First-principles data

Compound, Symmetry, Case, Theory, Remark, Energy relative to the Fmm2 order with 33% unlike pairs [meV/atom]
intermetallic Ca8Pd5AuZn2, Fmm2, Fmm2 order with 50% unlike pairs, mBEEF, doubtful: it includes the strain energy of another functional's geometry, 16.04